First-principles data

| Compound | Case | Functional | Remark | Zero-point correction to the activation energy of permeation (from Br2 gas) [eV] |
|---|---|---|---|---|
| excess bromine atom in a-WSi2 | averaged over the simulated samples | r²SCAN | not checked against measurements; leaves out a cell with no converged saddle; a learned potential made the glass | 0.02 |